First-principles data

trigonal Al$_2$PAs in P3m1, +1.5% uniaxial strain along [11-20], other dimensions held / r²SCAN / calculated band gap: 1.64 eV
rhombohedral Sn$_2$SeTe in R$\bar{3}$m, at 3 GPa / r²SCAN / calculated band gap: 0.00 eV
rhombohedral LuGa$_2$AlO$_6$ (lutetium gallium aluminum oxide) in R3 / GGA-PBE / calculated band gap: 3.31 eV
BaHgF4 in R-3m / GLLB-SC / calculated band gap: 4.99 eV